transition-state theory on r2SCAN+rVV10 predicts that pyrrole adsorbed on amorphous Al2O3 film surface with an areal OH density of 7.2/nm² (A = 1.11 nm² per cell) (remark: not checked against measurements; includes a surface proton's move; one patch of a glass that a learned potential made; the slab has a lower form) has an Arrhenius activation energy of molecular desorption at 250 °C of 0.88 eV, a log10 of the prefactor of molecular desorption in s⁻¹ at 250 °C of 16.6, a lg(k_des/s⁻¹), molecular desorption, T = 150 °C of 6.1, a lg(k_des/s⁻¹), molecular desorption, T = 250 °C of 8.1, a lg(k_des/s⁻¹), molecular desorption, T = 350 °C of 9.5 and a lg(k_des/s⁻¹), molecular desorption, T = 450 °C of 10.4.

r2SCAN+rVV10//rev-vdW-DF2 predicts that cyclo[CH2CH2CHCHCH2CHCHCH]* + * → cyclo[CH2CHCHCH2CHCHCHCH]* + H* over Cu(111) (remark: the same calculation in rev-vdW-DF2 missed its lab check) has an activation barrier relative to the adsorbed reactant of 0.74 eV.

r2SCAN gives V_O with added N near the a-HfO2/a-In2O3 interface (in the amorphous HfO2, 1.0 Å away from interface 1) (remark: one site in one model; shallow levels aren't counted; includes a wider rearrangement of the stack) a stable defect charge at EF − EV = 0, with EV that of a-In2O3 of 4 e and a stable charge state at the CBM of amorphous In2O3 of -1 e.

PBE0-D3(BJ)//ωB97X-D3(BJ) gives gaseous MnF (name: manganese monofluoride) (remark: not checked against measurements) an ionization energy without geometry relaxation of 8.19 eV, an adiabatic IP of 8.06 eV, a vertical electron affinity of 1.00 eV, an adiabatic electron affinity EA_ad of 1.03 eV and a VDE of the anion of 1.07 eV.